Calculated properties

formula	case	functional	remark	result
bare Si0.5Ge0.5(100), with buckled dimers (p(2×2))	Si atom (in C4H12NSi; bonded to 2 C and N, and to Ge of the surface) of reacted SiMe2(NMe2)2 (split into C4H12NSi (on Ge and Si) and C2H6N (on Si)), coverage 0.82 per nm²	HSE06 ΔSCF on r2SCAN+rVV10 geometries	its lab check passed, but had no case like this; one random arrangement of the alloy; other products may be lower	core-level Si 2p3/2 binding energy (from the vacuum level of the adsorbate-free surface, calibrated to one measured line) 106.09 eV; core-level Si 2p3/2 binding-energy shift (relative to the substrate's own line) 1.87 eV
pristine (010) facet of Pnma NiSi (smallest lattice constant b)	Si atom (bonded to 2 H and N, and to Ni of the surface) of intact adsorbed trisilylamine, coverage 0.89 × 10¹⁴ cm⁻²	PBEsol ΔSCF on r2SCAN+rVV10 geometries	its lab check passed, but had no case like this; the thin slab distorts; the surface is metastable, as it has a lower form; partly dissociated, with a bond stretched by over 18%; at best metastable, as a reacted form is lower	core-level Si 2p3/2 binding energy (from the Fermi level, calibrated to one measured line) 100.65 eV; core-level Si 2p3/2 binding-energy shift (relative to the substrate's own line) 0.88 eV
amorphous SiO2 with 4.1 OH per nm²	surface Si atom (bonded to 3 O, and to O of the adsorbate; 1.6 Å below the adsorbate-free surface's top heavy atom) beside reacted Hf(OEt)4 (split into C6H15HfO3 (on O) and C2H5O (on Si)), coverage 0.34 per nm²	HSE06 ΔSCF on r2SCAN+rVV10 geometries	its lab check passed, but had no case like this; one small patch, and a learned potential made the glass; the surface is metastable, as it has a lower form; other products may be lower	core-level Si 2p3/2 binding energy (from the vacuum level of the adsorbate-free surface, calibrated to one measured line) 108.89 eV; core-level Si 2p3/2 binding-energy shift (relative to the substrate's own line) -0.02 eV
gaseous trisilylamine (SiH3(NSi2H6))	Si atom (bonded to 3 H and N; one of 3 alike), isolated molecule	r2SCAN ΔSCF on r2SCAN+rVV10 geometries	-	core-level Si 2p3/2 binding energy (from the vacuum level, calibrated to one measured line) 107.16 eV; core-level Si 2p3/2 binding-energy shift (relative to Si bonded to 4 H in gaseous SiH4) 0.06 eV; initial-state part of the Si 2p3/2 shift (relative to Si bonded to 4 H in gaseous SiH4) 0.44 eV; final-state (screening) part of the Si 2p3/2 shift (relative to Si bonded to 4 H in gaseous SiH4) -0.38 eV
NH2/NH-terminated a-Si3N4 (4.3 NH2 nm⁻², 4.3 NH nm⁻²)	surface Si atom (bonded to 3 N, and to C of the adsorbate; 1.8 Å below the adsorbate-free surface's top heavy atom) beside reacted 3-hexyne (inserted into a surface Si-N bond), coverage 0.86 × 10¹⁴ cm⁻²	PBEsol ΔSCF on r2SCAN+rVV10 geometries	its lab check passed, but had no case like this; one small patch, and a learned potential made the glass; the surface is metastable, as it has a lower form; other products may be lower	core-level Si 2p3/2 binding energy (from the vacuum level of the adsorbate-free surface, calibrated to one measured line) 104.76 eV; core-level Si 2p3/2 binding-energy shift (relative to the substrate's own line) -0.35 eV
Si(111) with a full monolayer of H, one bound to each top Si atom	surface Si atom (bonded to 2 Si, and to F and N of the adsorbate; 0.5 Å above the adsorbate-free surface's top heavy atom) beside reacted NF3 (split into F2N (on Si) and F (on Si)), coverage 0.87 × 10¹⁴ cm⁻²	PBEsol ΔSCF on r2SCAN+rVV10 geometries	other products may be lower	core-level Si 2p3/2 binding energy (from the vacuum level of the adsorbate-free surface, calibrated to one measured line) 105.66 eV; core-level Si 2p3/2 binding-energy shift (relative to the substrate's own line) 1.53 eV
bare C54-TiSi2(001)	surface Si atom (bonded to 2 Si and 4 Ti, and to C of the adsorbate; level with the adsorbate-free surface's top heavy atom) beside intact adsorbed pyridine, coverage 0.64 per nm²	PBEsol ΔSCF on r2SCAN+rVV10 geometries	its lab check passed, but had no case like this; the thin slab distorts; the surface is metastable, as it has a lower form	core-level Si 2p3/2 binding energy (from the Fermi level, calibrated to one measured line) 99.43 eV; core-level Si 2p3/2 binding-energy shift (relative to the substrate's own line) 0.28 eV
pristine CoSi2(111) terminated by a complete Si–Co–Si triple layer	Si atom (in F3Si; bonded to 3 F, and to Co of the surface) of reacted SiF4 (split into F3Si (on Co) and F (on Si)), coverage 0.91 × 10¹⁴ cm⁻²	r2SCAN ΔSCF on r2SCAN+rVV10 geometries	its lab check passed, but had no case like this; other products may be lower	core-level Si 2p3/2 binding energy (from the Fermi level, calibrated to one measured line) 101.44 eV; core-level Si 2p3/2 binding-energy shift (relative to the substrate's own line) 2.06 eV; initial-state part of the Si 2p3/2 shift (relative to the substrate's own line) 0.61 eV; final-state (screening) part of the Si 2p3/2 shift (relative to the substrate's own line) 1.45 eV
clean W(110)	Si atom (bonded to N and 3 C) of intact adsorbed SiMe3(NMe2), coverage 0.88 × 10¹⁴ cm⁻²	r2SCAN ΔSCF on r2SCAN+rVV10 geometries	its lab check passed, but had no case like this	core-level Si 2p3/2 binding energy (from the Fermi level, calibrated to one measured line) 101.31 eV
OH-terminated amorphous Al2O3 (7.2 OH nm⁻²)	Si atom (bonded to 2 H and 2 N) of intact adsorbed SiH2(NMe2)2, coverage 0.90 × 10¹⁴ cm⁻²	PBEsol ΔSCF on r2SCAN+rVV10 geometries	its lab check passed, but had no case like this; one small patch, and a learned potential made the glass; the surface is metastable, as it has a lower form	core-level Si 2p3/2 binding energy (from the vacuum level of the adsorbate-free surface, calibrated to one measured line) 106.63 eV
gaseous dibromosilane (SiH2Br2)	Si atom (bonded to 2 H and 2 Br), isolated molecule	PBEsol ΔSCF on r2SCAN+rVV10 geometries	-	core-level Si 2p3/2 binding energy (from the vacuum level, calibrated to one measured line) 108.44 eV; core-level Si 2p3/2 binding-energy shift (relative to Si bonded to 4 H in gaseous SiH4) 1.34 eV
clean Cu(100)	Si atom (in C3H9Si; bonded to 3 C, and to 2 Cu of the surface) of the adsorbed product of the step SiMe3(NMe2) → SiMe3* + NMe2*, coverage 0.99 × 10¹⁴ cm⁻²	PBEsol ΔSCF on r2SCAN+rVV10 geometries	its lab check passed, but had no case like this; the product may have lower forms	core-level Si 2p3/2 binding energy (from the Fermi level, calibrated to one measured line) 99.69 eV